Compound & System & Method & Remark & Result \\
\hline
an isolated pair of neutral O and Pt atoms & lowest electronic state found, the interaction energy over the bare nuclei's repulsion & scalar-relativistic r²SCAN & not checked against measurements; lacks spin-orbit coupling, which matters here & screening function Φ(R = 0.8 Å) 0.0141; screening function Φ(R = 0.9 Å) 0.00914; screening function Φ(R = 1 Å) 0.00577; screening function Φ(R = 1.1 Å) 0.00342; screening function Φ(R = 1.2 Å) 0.00177; screening function Φ(R = 1.3 Å) 0.000647 \\
an isolated pair of neutral Co and In atoms & lowest electronic state found, the interaction energy over the bare nuclei's repulsion & scalar-relativistic r²SCAN & not checked against measurements & screening function Φ(R = 0.3 Å) 0.132; screening function Φ(R = 0.35 Å) 0.103; screening function Φ(R = 0.4 Å) 0.0822; screening function Φ(R = 0.45 Å) 0.0667; screening function Φ(R = 0.5 Å) 0.0539; screening function Φ(R = 0.6 Å) 0.0340 \\
two-atom system of uncharged Ar and Cd in free space & lowest-lying state found, rV(r)/(Z_1Z_2) in atomic units & scalar-relativistic r²SCAN & not checked against measurements & screening function Φ(R = 0.7 Å) 0.0306; screening function Φ(R = 0.8 Å) 0.0209; screening function Φ(R = 0.9 Å) 0.0147; screening function Φ(R = 1 Å) 0.0106; screening function Φ(R = 1.1 Å) 0.00785; screening function Φ(R = 1.2 Å) 0.00586 \\
two-atom system of uncharged Ge and Nb in free space & lowest-lying state found, rV(r)/(Z_1Z_2) in atomic units & scalar-relativistic r²SCAN & not checked against measurements & screening function Φ(R = 2.2 Å) -0.000266 \\
an isolated pair of neutral K and Ga atoms & lowest electronic state found, the interaction energy over the bare nuclei's repulsion & scalar-relativistic r²SCAN & not checked against measurements & screening function Φ(R = 1.1 Å) 0.00830; screening function Φ(R = 1.2 Å) 0.00611; screening function Φ(R = 1.3 Å) 0.00449; screening function Φ(R = 1.4 Å) 0.00332; screening function Φ(R = 1.5 Å) 0.00247; screening function Φ(R = 1.6 Å) 0.00185 \\
two-atom system of uncharged Sr and Au in free space & lowest-lying state found, rV(r)/(Z_1Z_2) in atomic units & scalar-relativistic r²SCAN & not checked against measurements & screening function Φ(R = 1.4 Å) 0.00136; screening function Φ(R = 1.5 Å) 0.000936; screening function Φ(R = 1.6 Å) 0.000637; screening function Φ(R = 1.8 Å) 0.000258; screening function Φ(R = 2 Å) 5.2e-05; screening function Φ(R = 2.2 Å) -6.52e-05 \\
two-atom system of uncharged Ne and Al in free space & lowest-lying state found, rV(r)/(Z_1Z_2) in atomic units & scalar-relativistic r²SCAN & not checked against measurements & screening function Φ(R = 1.5 Å) 0.00268; screening function Φ(R = 1.6 Å) 0.00202; screening function Φ(R = 1.8 Å) 0.00122; screening function Φ(R = 2 Å) 0.000766; screening function Φ(R = 2.2 Å) 0.000478; screening function Φ(R = 2.4 Å) 0.000285 \\
two-atom system of uncharged Ne and Cs in free space & lowest-lying state found, rV(r)/(Z_1Z_2) in atomic units & scalar-relativistic r²SCAN & not checked against measurements & screening function Φ(R = 1.2 Å) 0.00641; screening function Φ(R = 1.3 Å) 0.00487; screening function Φ(R = 1.4 Å) 0.00375; screening function Φ(R = 1.5 Å) 0.00291; screening function Φ(R = 1.6 Å) 0.00224; screening function Φ(R = 1.8 Å) 0.00129 \\
two-atom system of uncharged Mn and Ru in free space & lowest-lying state found, rV(r)/(Z_1Z_2) in atomic units & scalar-relativistic r²SCAN & not checked against measurements & screening function Φ(R = 2 Å) -0.000207 \\
two-atom system of uncharged Mg and Ta in free space & lowest-lying state found, rV(r)/(Z_1Z_2) in atomic units & scalar-relativistic r²SCAN & not checked against measurements; lacks spin-orbit coupling, which matters here & screening function Φ(R = 2.6 Å) -0.000121 \\
two-atom system of uncharged Ti and Fe in free space & lowest-lying state found, rV(r)/(Z_1Z_2) in atomic units & scalar-relativistic r²SCAN & not checked against measurements; r2SCAN's free Ti atom has a configuration that isn't the lowest in CCSD(T) & screening function Φ(R = 0.8 Å) 0.0147; screening function Φ(R = 0.9 Å) 0.00934; screening function Φ(R = 1 Å) 0.00578; screening function Φ(R = 1.1 Å) 0.00334; screening function Φ(R = 1.2 Å) 0.00167; screening function Φ(R = 1.3 Å) 0.000603 \\
an isolated pair of neutral Ga and Cs atoms & lowest electronic state found, the interaction energy over the bare nuclei's repulsion & scalar-relativistic r²SCAN & not checked against measurements & screening function Φ(R = 0.7 Å) 0.0230; screening function Φ(R = 0.8 Å) 0.0159; screening function Φ(R = 0.9 Å) 0.0110; screening function Φ(R = 1 Å) 0.00775; screening function Φ(R = 1.1 Å) 0.00561; screening function Φ(R = 1.2 Å) 0.00414 \\